{"compound": "the reaction SiH3* → SiH2* + H* on Si-terminated hexagonal MoSi2(10-11)", "method": "harmonic transition-state theory on optB88-vdW//rev-vdW-DF2", "remark": "the same calculation in rev-vdW-DF2 missed its lab check on barriers", "base-10 logarithm of the forward reaction rate constant in s⁻¹ at 200 °C": 12.7, "base-10 logarithm of the forward reaction rate constant in s⁻¹ at 300 °C": 12.7, "base-10 logarithm of the forward reaction rate constant in s⁻¹ at 400 °C": 12.7, "lg(k_rev/s⁻¹) at 300 °C, site-normalised, unit coverages": 9.7}